First-principles data

formula & symmetry & functional & R(450 nm) [%] & R(550 nm) [%] & R(633 nm) [%] & R(650 nm) [%] \\
\hline
YAu₆Zn₆ & P6/mmm & r2SCAN meta-GGA & 63 & 71 & 74 & 75 \\